crystal & space group & case & theory & result & expt. \\
\hline
Ni$_7$AsP$_2$ & I4/mmm & - & r2SCAN & density 7.93 g/cm³; energy above competing phases 33 meV/atom; cohesive energy 4.59 eV/atom; states at Fermi level 0.73 per eV per atom & - \\
Cu$_4$S$_3$I & Pmn2$_1$ & - & r²SCAN+rVV10 & density 5.18 g/cm³; energy above competing phases 25 meV/atom; cohesive energy 3.65 eV/atom; states at Fermi level 0.74 per eV per atom & - \\
Ti$_3$O$_2$ & R$\bar{3}$c & - & r2SCAN & density 5.25 g/cm³; energy above competing phases 55 meV/atom; cohesive energy 6.21 eV/atom; states at Fermi level 0.25 per eV per atom & - \\
CsNdZnSe$_3$ & Cmcm & - & r2SCAN & density 4.98 g/cm³ & - \\
α-Zn2V2O7 & C2/c & - & r2SCAN & density 3.95 g/cm³; energy above competing phases -20 meV/atom; cohesive energy 5.15 eV/atom & - \\
La$_3$SiO$_2$N$_3$ & Fmm2 & - & r2SCAN & density 6.69 g/cm³; energy above competing phases 27 meV/atom; cohesive energy 6.39 eV/atom & - \\
trigonal SrGe$_2$ & - & - & rev-vdW-DF2 & density 5.08 g/cm³; energy above competing phases -44 meV/atom; states at Fermi level 0.12 per eV per atom & - \\
EuO(NO$_3$) & Aem2 & - & r²SCAN+rVV10 & density 5.13 g/cm³; energy above competing phases -13 meV/atom; cohesive energy 4.70 eV/atom & - \\
zinc-blende CdS & F-43m & - & r²SCAN+rVV10 & density 4.80 g/cm³; cohesive energy 2.97 eV/atom & density 4.82 g/cm³ (cubic); CdS (P63mc): cohesive energy 538 kJ/mol (heats of formation) \\
CaZnSi$_3$O$_8$ & P$\bar{1}$ & - & r2SCAN & density 3.13 g/cm³; energy above competing phases 4 meV/atom; cohesive energy 6.01 eV/atom & - \\
Mn$_2$O$_3$ & Ia$\bar{3}$ & - & r2SCAN & density 5.02 g/cm³; cohesive energy 5.07 eV/atom; states at Fermi level 0.36 per eV per atom & density 5.032 g/cm³ (bixbyite, Tl2O3 type, 298 K, X-ray density), cohesive energy 2267.9 kJ/mol (enthalpy of atomisation at 298 K) \\
Mo$_2$Te$_3$Se & P3m1 & - & r²SCAN+rVV10 & density 7.44 g/cm³; energy above competing phases 21 meV/atom; cohesive energy 4.10 eV/atom & - \\
Ba$_2$InO$_3$F & P4/nmm & - & r²SCAN+rVV10 & density 6.32 g/cm³; energy above competing phases -24 meV/atom; cohesive energy 5.24 eV/atom & - \\
Rb$_2$Pd$_3$Se$_4$ & Fddd & - & r2SCAN & density 5.43 g/cm³; energy above competing phases -67 meV/atom; cohesive energy 3.49 eV/atom & - \\
Fe$_5$Ni & Cmmm & - & r²SCAN+rVV10 & density 8.13 g/cm³; energy above competing phases 8 meV/atom; cohesive energy 4.97 eV/atom; states at Fermi level 0.52 per eV per atom & - \\
Ta$_2$Pd$_3$Se$_8$ & Pbam & - & r²SCAN+rVV10 & density 7.48 g/cm³; energy above competing phases -40 meV/atom; cohesive energy 4.67 eV/atom & - \\
Ce$_2$Zr$_2$O$_7$ & Fd$\bar{3}$m & - & r2SCAN & density 6.15 g/cm³; energy above competing phases -40 meV/atom; cohesive energy 7.33 eV/atom & density 6.18 g/cm³ (pyrochlore) \\
Ba$_3$SO$_6$ & Fm$\bar{3}$m & - & r2SCAN & density 6.09 g/cm³; energy above competing phases 298 meV/atom; cohesive energy 4.89 eV/atom & - \\
Ca3Mg9Al8Si12O48 & C2 & - & r2SCAN & density 3.57 g/cm³; energy above competing phases 18 meV/atom; cohesive energy 6.19 eV/atom & - \\
MgW$_2$O$_6$ & Pmn2$_1$ & - & r²SCAN+U+rVV10 & density 7.87 g/cm³; energy above competing phases 139 meV/atom & - \\
MgTiN$_2$ & R$\bar{3}$m & - & r2SCAN & density 4.26 g/cm³; energy above competing phases -119 meV/atom; cohesive energy 5.56 eV/atom & - \\
Al2SbAs & I-42d & - & r²SCAN+rVV10 & density 4.04 g/cm³; energy above competing phases 18 meV/atom; cohesive energy 3.74 eV/atom & - \\
Li3ReN3 & P21/c & - & r2SCAN & density 5.10 g/cm³; energy above competing phases 98 meV/atom; cohesive energy 4.47 eV/atom & - \\
YCu$_2$Si$_2$ & I4/mmm & - & r2SCAN & density 5.80 g/cm³; energy above competing phases -100 meV/atom; cohesive energy 4.88 eV/atom; states at Fermi level 0.23 per eV per atom & - \\
MnCo$_5$Al$_4$ & P4/mmm & - & r2SCAN & density 6.65 g/cm³; energy above competing phases 16 meV/atom; cohesive energy 4.57 eV/atom; states at Fermi level 0.26 per eV per atom & - \\
rock-salt CaO & Fm-3m & - & r²SCAN+rVV10 & density 3.42 g/cm³; energy above competing phases -979 meV/atom; cohesive energy 5.81 eV/atom & density 3.35 g/cm³ (halite, calculated from molar volume), cohesive energy 5.5 eV per atom (from formation heats) \\
La$_3$Cu$_4$Ge$_4$ & Immm & - & r²SCAN+rVV10 & density 7.26 g/cm³; cohesive energy 4.82 eV/atom; states at Fermi level 0.377 per eV per atom & - \\
Zr & P$\bar{6}$m2 & spin-paired calculation & r2SCAN & density 6.34 g/cm³; cohesive energy 5.61 eV/atom; states at Fermi level 0.707 per eV per atom & Zr (P63/mmc): cohesive energy 6.316 eV per atom (0 K); Zr (hcp, P63/mmc): density 6.51 g/cm³ (293 K) \\
Mg$_4$Mo$_2$O$_9$ & C2/c & - & r2SCAN & density 4.52 g/cm³; energy above competing phases 77 meV/atom; cohesive energy 5.46 eV/atom & - \\
AgTaS$_3$ & Cmcm & - & r2SCAN & density 6.86 g/cm³; energy above competing phases 11 meV/atom; cohesive energy 4.74 eV/atom; states at Fermi level 0.01 per eV per atom & AgTaS3 (phase not stated): density 6.82 g/cm³ (orthorhombic, layered) \\
BaSr$_7$Cr$_8$O$_{32}$ & P1 & - & r2SCAN & density 3.99 g/cm³; energy above competing phases 3 meV/atom; cohesive energy 5.33 eV/atom & - \\
Cd5In2Se8 & I-4m2 & - & r²SCAN+rVV10 & density 5.54 g/cm³; energy above competing phases 11 meV/atom; cohesive energy 2.95 eV/atom & - \\